{"compound": "W(110)/wz-Al0.67Sc0.33N(0001)/W(110) heterostructure under short-circuit conditions", "system": "8 cation planes thick, ordered alloy with zigzag chains of the rarer cation, bcc W strained to fit the film, abrupt single-domain model, with 1/3 N added for each outermost cation at its top interface, polarized toward the top interface", "method": "r2SCAN+rVV10", "remark": "not checked against measurements", "zero-field OOP polarization of the mid-film geometry (layered-hexagonal ref.) [μC cm⁻²]": 109.5, "electric displacement field at the center of the film [μC cm⁻²]": 111.4, "out-of-plane strain εzz in the middle of the film (vs. bulk at the same in-plane lattice constants) [%]": 0.4, "bulk-averaged out-of-plane polar cation–anion offset Δz_bulk [Å]": 0.50}
{"compound": "short-circuited RhAl(001)/wz-Zn0.67Mg0.33O(0001)/RhAl(001) heterostructure with each electrode terminated by its Al plane", "system": "8 cation layers, ordered alloy with the minority cation in zigzag chains, CsCl-structure RhAl electrodes strained to the film's in-plane lattice, single domain", "method": "r2SCAN+rVV10", "remark": "not checked against measurements; the electrode is strained by up to 5.8%; an interface reacted; a band edge is near the Fermi level in r2SCAN+rVV10, so carriers may spill into the film", "zero-field OOP polarization of the mid-film geometry (layered-hexagonal ref.) [μC cm⁻²]": 84.5, "electric displacement field at the center of the film [μC cm⁻²]": 85.7}
{"compound": "short-circuited capacitor of tetragonal P4mm KNbO3(001) with Co-terminated CoAl(001) electrodes", "system": "16 cation planes thick, ending in NbO2 below and KO above, CsCl-type CoAl strained to fit the film, abrupt single-domain model, polarized toward the top interface, reached by spontaneous reversal from the opposite polarity", "method": "r2SCAN+rVV10", "remark": "not checked against measurements; carriers spilled into the film in r2SCAN+rVV10, so barriers and fields reflect a pinned band edge, not the interface", "zero-field P⊥ of the film-center structure [μC cm⁻²]": 30.8}
{"compound": "short-circuited TiN(111)/wz-Al0.67Sc0.33N(0001)/TiN(111) heterostructure with each electrode terminated by its Ti plane", "system": "8 cation planes thick, ordered alloy with zigzag chains of the rarer cation, rock-salt TiN strained to fit the film, single domain, with Al in place of the metal of the electrode's first plane at its top interface, polarized away from the top interface", "method": "r2SCAN+rVV10", "remark": "not checked against measurements; the electrode is strained by up to 5.6%; an interface reacted", "zero-field OOP polarization of the mid-film geometry (layered-hexagonal ref.) [μC cm⁻²]": 111.3, "electric displacement field at the center of the film [μC cm⁻²]": 114.5, "out-of-plane strain εzz in the middle of the film (vs. bulk at the same in-plane lattice constants) [%]": 0.7}